Calculated properties

Q: What does r2SCAN meta-GGA give for B1 Ge1 Si2 in C2/m, #12 (remark: doubtful: a label or description may not fit the structure that was computed)?
A: The ΔHf is 0.92 eV per atom.

Task: estimate the RPA@r²SCAN result for P6 Pd1 Sr1 in C2/m, #12.
Answer: ΔHf -0.44 eV per atom

Task: estimate the r2SCAN meta-GGA result for Al3 As2 P1 in P-3m1, #164.
Answer: ΔHf -0.30 eV per atom

Q: What does LAK give for ZrW2TiC4 in C2/m (remark: doubtful: it includes the strain energy of another functional's geometry)?
A: The ΔHf is -0.43 eV per atom.